Bi₂S₂Te in No. 166, freestanding sheet, 1 layer
functional: r2SCAN+D3(BJ)
cleaving energy: 0.31 J m-2

Sr2ZnSeO6 in Fm-3m
functional: HSE06
CBM effective mass: 0.26 m_0